Al2In2BAs4P (Cm) was studied in DFT (PBEsol), where its formation energy equals -0.13 eV per atom.
Within DFT (PBEsol), Va_F⁰ (site 2 of 6) in Ag3SbF12 (P-1) (32-atom cell, from the pure elements) is found to have a formation energy of 1.85 eV.
MgZn5Se6 (P-62m) was studied in v2-sregTM, where its computed band gap equals 0.63 eV.
Within DFT (PBEsol), the Fe4ScSi2 (001) surface (P42/mnm) (5.6 Å film) is found to have a surface energy of 2.81 J/m².